(111) facet of Al3Sc, Al/Sc-terminated, with adsorbed CN, 1.16 nm² of surface per periodic cell by r2SCAN+rVV10//rev-vdW-DF2 (remark: not checked against measurements; the surface itself rearranges) => coverage-dependent average formation energy per adsorbate, θ = 0.9 nm⁻², relative to CH4, NH3 and H2 in the gas phase 2.09 eV, coverage-dependent average formation energy per adsorbate, θ = 5.2 nm⁻², relative to CH4, NH3 and H2 in the gas phase 2.45 eV
Ti(OiPr)4 adsorbed on bare Ru(0001), molecular adsorption, coverage 0.63 nm⁻² by r2SCAN+rVV10 => E_def(surface) 0.26 eV, energy cost of distorting the adsorbate from its free geometry to its adsorbed geometry 0.75 eV, interaction term of the adsorption energy, with adsorbate and surface in their deformed geometries -4.31 eV, nonlocal dispersion component of E_ads -1.46 eV
anatase TiO2 supercell of 8 formula units with 1 Be and 2 Ta substituting for Ti, most stable configuration found, fully relaxed cell, P1 symmetry, ideal anatase axes with a ≤ b by DFT (LDA) (remark: not checked against measurements; includes local shifts around the defects) => average Ti polar off-centering along a 0.006 Å, mean Ti polar displacement along the b axis 0.016 Å, avg. Ti polar shift ∥ c 0.013 Å
an adlayer of C6H6 on Si-terminated tetragonal MoSi2(112), 1.65 nm² cell by rev-vdW-DF2 (remark: not checked against measurements) => mean adsorption energy per adsorbate at 0.6 per nm² (negative values mean binding) -0.82 eV, mean adsorption energy per adsorbate at 1.2 per nm² (negative values mean binding) -0.78 eV, mean adsorption energy per adsorbate at 1.8 per nm² (negative values mean binding) -0.68 eV
MoCl4 on Mo(110) with 10.7 preadsorbed H atoms per nm², 1.12 nm² of surface per periodic cell by rev-vdW-DF2 (remark: it may split as it lands) => q_Bader(ads) -1.35 e, adsorption-induced work function change 0.07 eV, maximum harmonic vibrational wavenumber of the adsorbate 317 cm-1
reaction Al(CH3CH(CH2)CH3)3I* + TiI3* → Al(CH3CH(CH2)CH3)2I* + Ti(CH3CH(CH2)CH3)I3* on Al-terminated γ-TiAl(110) by rev-vdW-DF2 (remark: this method puts whole depositions too far uphill) => energy change of the surface reaction, each species adsorbed on its own -0.32 eV
a-SiO2 with 2.1 OSiMe3/nm² and 2.1 OH/nm², etch step (*O)3Si(OSi(CH3)3) + HCl(g) → (*O)2SiCl(OSi(CH3)3) + *OH (HCl breaking the Si-O back bond), Si site, reactant r(Si-O) = 1.59, 1.61, 1.65, 1.65 Å, rupture of the 1.65 Å bond, A_cell = 1.45 nm² by r2SCAN+rVV10 (remark: one patch of a glass that a learned potential made; one site of one small amorphous model; charges from the smooth valence density) => Bader charge of the reacting O atom at the transition state -1.54 e, Bader charge of the reacting Si atom at the transition state 3.16 e, Bader charge of the reacting Cl atom at the transition state -0.72 e, Bader charge of the reacting H atom at the transition state 0.69 e
amorphous In-Ga-Zn oxide (In:Ga:Zn = 2:3:1), O atom (neighbours Ga at 1.85 Å (which has 4 O), Ga at 1.91 Å (4 O), In at 2.29 Å (5 O); 1.82 Å from the defect) at an O vacancy (charge +2; the missing O was bonded to 1 In, 2 Ga and 1 Zn; nearest metals Ga at 1.9 Å, Ga at 2.2 Å, Zn at 2.3 Å, In at 2.7 Å and Ga at 3.0 Å) by DFT (r2SCAN) (remark: not checked against measurements; a learned potential made the glass; without the cell's charged background, about 0.2 eV higher per unit of positive charge; with the core hole its sign may differ) => initial-state O 1s core-level shift (CLS) from the mean O binding energy in the defect-free film 0.85 eV, defect-induced initial-state shift in the O 1s binding energy of the same atom 1.11 eV
wurtzite ZnO with Li on 16.7% of the cation sites and Y on 16.7% of the cation sites, stress-free, one quasi-random Zn32Li8Y8O48 cell by r2SCAN+rVV10 => average Born effective charge of O perpendicular to the c axis -2.10 e, average Born effective charge of O along the c axis -2.18 e
nickel copper antimonide (NiCuSb2) (space group P-3m1), DFT-r2SCAN optimised crystal structure by r2SCAN + Boltzmann transport with a constant relaxation time (remark: this method missed its lab check on Hall coefficients for a constant mean free path; the mean Hall coefficient's sign depends on the scattering that is assumed) => low-field Hall coefficient R0 for H ∥ a at T = 295 K -0.161 ×10⁻¹⁰ m³/C, ordinary Hall resistivity per unit field ρH/B at 295 K for weak B along c (negative for electron-like conduction) 0.426 ×10⁻¹⁰ m³/C, orientationally averaged weak-field ordinary Hall coefficient at 295 K 0.035 ×10⁻¹⁰ m³/C
gaseous OsOCl4, name: tetrachlorooxoosmium by ωB97X-D3(BJ) => Hirshfeld charge on Os 0.55 e, Hirshfeld charge on O -0.10 e, per-atom Cl Hirshfeld charge -0.11 e
Ge-terminated Si(001)-(2×1), clean apart from the reaction site, with Ge as the top atomic layer, reaction Si2H5* → SiH(SiH3)* + H* (decomposition of an adsorbed fragment; the group's H moves to a surface Ge atom that is two bonds from its site, and its Si atom bonds to a surface Ge atom that is two bonds from its site) at the two atoms of one dimer (Ge-Si2H5 and Ge-H), cell cross-section 2.36 nm² parallel to the surface by r2SCAN+rVV10 (remark: not checked against measurements; a state with two lone dangling bonds may have a lower, spin-polarized form) => ΔE_rxn 0.04 eV
an isolated pair of neutral F and Cl atoms, lowest electronic state found, spin-unrestricted by scalar-relativistic CCSD(T) (remark: unlike r2SCAN's) => number of spin-up minus spin-down electrons with the atoms 0.15 Å apart 0.00, number of spin-up minus spin-down electrons with the atoms 0.2 Å apart 0.00, number of spin-up minus spin-down electrons with the atoms 0.25 Å apart 0.00, number of spin-up minus spin-down electrons with the atoms 0.3 Å apart 0.00, number of spin-up minus spin-down electrons with the atoms 0.35 Å apart 0.00
NiAl intermetallic (space group Pm-3m), [1-11] step on the (110) surface, Al atom coordinated by 8 atoms within 2.98 Å, non-reconstructed (4 3 -1) vicinal with single-height steps separating terraces of width 8.2 Å by DFT-PBEsol => outward displacement from the bulk position normal to the vicinal surface -0.07 Å, average change from bulk in the lengths of bonds to neighboring atoms -0.8 %
aqueous half-reaction [WO(OH)2(H2O)3]⁺ + e⁻ ⇌ [W(OH)4(H2O)2] by ωB97M-V/C-PCM//B3LYP-D4 with no outer waters and a literature proton hydration energy (remark: the same calculation in ωB97M-V/SMD missed its lab check) => standard reduction potential vs. SHE -0.51 V
the reaction NiCl2* → NiCl* + Cl* on Ni/Si-terminated NiSi(111) by rev-vdW-DF2 (remark: it probably has a faster way to split) => Ni-Cl bond length in the transition state (breaking bond) 2.62 Å, magnitude of the TS imaginary frequency with the slab atoms held fixed 116 cm-1, net adsorbate charge at the transition state from Bader analysis -1.14 e, change in forward activation energy on including zero-point energy -0.01 eV
amorphous In-Ga-Zn oxide (In:Ga:Zn = 1:3:2), O atom (bonded to 1 In, 1 Ga and 2 Zn at 1.84 to 2.19 Å), defect-free, quenched sample 2 by LAK on r2SCAN geometries (remark: such values missed their lab check; a learned potential made the glass) => C_Q (e²qQ/h) of ¹⁷O -2.68 MHz
gas-phase ion-pair formation e⁻ + AlH(nBu) → Al(nBu)⁺ + H⁻ + e⁻ by CCSD(T)//ωB97X-D3(BJ) (remark: not checked against measurements) => Eth (thermochemical, 0 K) 8.57 eV
cubic ZnTe, Sn incorporated on the Te sublattice (SnTe) by hybrid DFT (HSE06) => FWHM at 300 K of the luminescence from electron capture by a centre of charge 0 0.31 eV
interstitial oxygen in amorphous indium gallium zinc oxide (In:Ga:Zn = 4:1:1), O_a–O_b peroxo species when q = 0, r(O_a–In) = 2.12, 2.29 Å, r(O_b–Ga) = 2.07 Å, r(O_b–In) = 2.17, 2.49 Å by hybrid DFT (HSE06) (remark: a learned potential made the glass; not checked against measurements, and a related check on crystals missed; a single hole may be bound too weakly; one site in one model; includes a lasting rearrangement of the glass) => effective electron correlation energy (U) -0.58 eV
the gas-phase ligand exchange Cu(iPr-amd) + Zn(C2H5)2 → Cu(C2H5) + Zn(iPr-amd)(C2H5), iPr-amd: N,N'-diisopropylacetamidinate by r2SCAN-D4//ωB97X-D3(BJ) (remark: not checked against measurements) => heat of reaction ΔH at 298 K -42.6 kJ mol⁻¹
gas-phase reaction Ni(Me-amd)2 → Ni(Me-amd)(CH3) + CH3NCNCH3, Me-amd: N,N'-dimethylacetamidinate by RPBE//PBE0-D3(BJ) (remark: the same calculation in ωB97M-V missed its lab check on main-group barriers; the saddle lies below the separated products; a bond opens before this saddle, over an unknown barrier; the products need a change of spin) => ΔH‡ at 298 K for one step 183.5 kJ mol⁻¹
Co_Si at the Σ11 (113)[1-10] symmetric tilt grain boundary in CaF2-type CoSi2, areal concentration: one antisite defect in every 0.94 nm² by RPBE (remark: not checked against measurements) => solute binding energy at the most stable site relative to a substitutional site in bulk CoSi2, negative if bound -1.02 eV
F substituting for one Si atom at a depth of 4.2 Å in Si-terminated TaSi2(10-12) by r2SCAN+rVV10 on rescaled rev-vdW-DF2 geometries (remark: the same calculation in rev-vdW-DF2 missed its lab check on pure metals) => reaction energy for substituting F for Si, consuming HF(g) and yielding ½ H2(g) and Si(s) 3.02 eV